compound; case; functional; remark; lattice thermal conductivity κL at 300 K including only the force-constant perturbation of the defect [W/mK]
4H-silicon carbide; beryllium atom occupying a carbon lattice site (BeC), polytype 4H, cubic (k) C site, charge state -2, N_def = 1E20 cm^-3, direction-averaged, carrier scattering of phonons omitted; HSE06 (partly with r²SCAN force constants) + T-matrix and Boltzmann transport; "the same calculation in r2SCAN missed its lab check on dopants that give free carriers; the defect's scattering is probably a little low; the change in the bonds probably reaches beyond the atoms calculated"; 286